First-principles data

monoclinic Ni2Cu3Co3 (P2/m, No. 10) by rev-vdW-DF2 (remark: doubtful: it includes the strain energy of another functional's geometry) => heat of formation 0.1 eV per atom
tetragonal Ir3Ge (I4/mcm, No. 140), (101) slab, 8.8 Å film by r2SCAN => N(E) within ~0.2 eV of EF 0.746 states/eV per atom
monoclinic Ni3Ag3TeO8 (C2/m, No. 12), neutral vacant oxygen site (next to 2 Ni and 1 Te), 30-atom cell by PBEsol+DMFT => largest screened d-shell local moment in the paramagnetic phase 1.847 μ_B, largest instantaneous d-electron local moment 1.892 μ_B
cubic GaCo2Fe (Fm-3m, No. 225), hafnium dopant on a gallium site, 25% Hf by r2SCAN => N(E) within ~0.4 eV of EF 0.277 states/eV per atom, spin polarization P close to the Fermi level 8.96 %, net magnetic moment of the simulation cell (spin only) 21 μ_B, highest spin moment of any atom 3.072 μ_B